Compound  Case  Method  Remark  Isotropic hyperfine coupling A_iso of the ⁷³Ge nucleus [MHz]  ⁷³Ge dipolar hyperfine constant T (A∥ = a_iso + 2T) [MHz]
diamond-cubic Ge  (N_Ge + Al_Ge) complex, at the measured lattice, charge -1, spin 1/2, about Cs symmetry, nucleus: Ge with 4 Ge at 2.45 Å, 4.06 Å from the atom with the most spin  PBEsol on HSE06 geometries  this charge is never the stable one; the isotropic part lacks core polarization  -14.4  -1.32
alpha-quartz GeO2  (Hf_Ge + Hf_Ge) complex, charge +1, spin 1/2, about C1 symmetry, nucleus: Ge with 4 O at 1.72 to 1.75 Å, 3.68 Å from the atom with the most spin  r2SCAN on HSE06 geometries  a lower, rearranged state exists; the isotropic part lacks core polarization  3.48  -0.09